DFT results

rhombohedral ordered PdSe1.25S0.75 (space group No. 146) | DFT-PBEsol | density of states within about 0.4 eV of the Fermi energy 0.585 states/eV per atom
trigonal Nb5V2CN6 (space group No. 156) | rSCAN | density of states within about 0.4 eV of the Fermi energy 0.300 states/eV per atom
trigonal RuAl6Si2 (ruthenium aluminum silicide) (space group No. 157), Al_{Si}× center, 27-atom supercell | DFT (r2SCAN) | density of states within about 0.4 eV of the Fermi energy 0.297 states/eV per atom
monoclinic Ni5Pd3B4 (nickel palladium boride) (space group No. 8) | optB88-vdW | density of states within about 0.4 eV of the Fermi energy 0.445 states/eV per atom
tetragonal Ca3Pd2 intermetallic (space group No. 127) | hybrid DFT (HSE06) | density of states within about 0.4 eV of the Fermi energy 0.372 states/eV per atom
cubic Co2GaGe (cobalt gallium germanide) (space group No. 225), V_{Ga}× center, 32-atom supercell | r2SCAN+rVV10 | density of states within about 0.4 eV of the Fermi energy 0.416 states/eV per atom | spin polarisation in the vicinity of the Fermi level 20.18 % | net μ_spin per cell 9.994 Bohr magnetons | max. atomic spin moment ms 0.747 Bohr magnetons
tetragonal Ba2RuRhGe2 (barium ruthenium rhodium germanide) (space group No. 115), Pt_{Rh} center, sublattice concentration 1/4 | hybrid DFT (HSE06) (remark: doubtful: it relaxed to a cell whose proportions differ from the given one's by over 8%) | density of states within about 0.4 eV of the Fermi energy 0.538 states/eV per atom
monoclinic Ca2RuSi2 (calcium ruthenium silicide) (space group No. 12), Ga_{Si} center (3-fold site), sublattice concentration 1/12 | WC | density of states within about 0.4 eV of the Fermi energy 0.536 states/eV per atom
hexagonal Mo4Cr3 intermetallic (space group No. 191), V_{Mo}× center (14-fold site), 28-atom supercell | TM | density of states within about 0.4 eV of the Fermi energy 0.985 states/eV per atom
Y3MgZnGa (space group Cm) | r2SCAN+SOC | density of states within about 0.4 eV of the Fermi energy 0.652 states/eV per atom | excess enthalpy over a mechanical mixture of P-3m1 Y3Zn2Ga and P-3m1 Y3Mg2Ga -12.27 meV atom⁻¹
trigonal TaSi2 (tantalum silicide) (space group No. 153), Sb_{Ta} center, sublattice concentration 1/9 | optB86b-vdW | density of states within about 0.4 eV of the Fermi energy 0.312 states/eV per atom
cubic Mg2LaAg intermetallic (space group No. 216), Al_{Mg} center (next to 4 Ag and 4 Mg), sublattice concentration 1/16 | DFT-PBEsol | density of states within about 0.4 eV of the Fermi energy 0.513 states/eV per atom
Ca2SnBiO6 (space group R3) | AM05 | density of states within about 0.4 eV of the Fermi energy 0.218 states/eV per atom
orthorhombic MnAu14Ge (manganese gold germanide) (space group No. 38), V_{Au}× center (site 5 of 7), 32-atom supercell | DFT (r2SCAN) | density of states within about 0.4 eV of the Fermi energy 0.336 states/eV per atom | spin polarisation in the vicinity of the Fermi level -4.92 % | max. atomic spin moment ms 4.407 Bohr magnetons
cubic ordered Mg0.5Zn0.5Ag (space group No. 225), Ca_{Mg} center, sublattice concentration 1/8 | DFT (LDA) | density of states within about 0.4 eV of the Fermi energy 0.277 states/eV per atom
tetragonal CaAuBi2 intermetallic (space group No. 129) | DFT (r2SCAN) | density of states within about 0.4 eV of the Fermi energy 0.518 states/eV per atom